Calculated properties

formula	symmetry	system	method	result
Co3Si	Cmcm, No. 63	(001) surface, t_film = 10.9 Å	PBEsol+DMFT	maximum PM-phase persistent d-shell moment 1.520 μ_B; largest instantaneous d-shell magnetic moment 1.832 μ_B; mass enhancement m*/m 2.714
Ta8Co15IrAl8	F-43m	-	PBEsol+DMFT	maximum PM-phase persistent d-shell moment 0.633 μ_B; largest instantaneous d-shell magnetic moment 1.479 μ_B
Pd5Au2Te	I4/mmm, No. 139	-	PBEsol+DMFT	maximum PM-phase persistent d-shell moment 0.032 μ_B; largest instantaneous d-shell magnetic moment 0.658 μ_B; mass enhancement m*/m 1.050
CoV	Pm-3m, No. 221	point defect Fe_Co, 1 out of 16	PBEsol+DMFT	maximum PM-phase persistent d-shell moment 0.851 μ_B; largest instantaneous d-shell magnetic moment 1.986 μ_B